Simulation summary

With OFR2, we obtain for Ga<sub>2</sub>Ti<sub>2</sub>Fe (space group #127) ((001)-plane biaxial strain: +3%, cell clamped out of plane) a net magnetization of 0.21 μB per atom.
Calculations on Mn<sub>2</sub>BeMgTe<sub>4</sub> (space group #8) (+4.5% axial strain along [010] at fixed cross-section) with DFT (PBEsol) yield a net magnetization of 0.00 μB per atom.
With PBE0, we obtain for Cu<sub>2</sub>AgScF<sub>8</sub> (space group #82) (+3.6% equibiaxial strain in (001)) a net magnetization of 0.17 μB per atom.
With r2SCAN meta-GGA, we obtain for BaEu2Cu6Al3 (space group C2/m) a net magnetization of 1.22 μB per atom.
Calculations on FePdO<sub>2</sub> (space group #166) with HSE06 hybrid DFT (remark: doubtful: the result may owe much to the strain of another method's geometry) yield a net magnetization of 0.21 μB per atom.
With DFT (PBEsol), we obtain for CoNi<sub>3</sub> (space group #194) (+1.2% equibiaxial strain in (0001)) a net magnetization of 0.91 μB per atom. Measurements on unstrained Co0.25Ni0.75 (alloy, fcc, Fm-3m) find a saturation moment per atom of 0.876 μB (298 K).
Calculations on Cu<sub>2</sub>Au<sub>9</sub>Mn (space group #123) (P = 15 GPa) with OFR2 yield a net magnetization of 0.37 μB per atom.
Calculations on Bi<sub>2</sub>NdO<sub>4</sub>Cl (space group #123) with r2SCAN meta-GGA yield a net magnetization of 0.38 μB per atom.
With r2SCAN meta-GGA, we obtain for RhCo3C (space group Pm-3m) (on the lattice of RhCo3N) a net magnetization of 1.30 μB per atom.
With optPBE-vdW, we obtain for Ni<sub>4</sub>PdPt<sub>3</sub> (space group #25) a net magnetization of 0.47 μB per atom.
Calculations on ErSH (space group P-6m2) with PBEsol+SOC yield a net magnetization of 0.92 μB per atom.
Calculations on FeCoGa (space group P63/mmc) with r2SCAN meta-GGA yield a net magnetization of 1.30 μB per atom.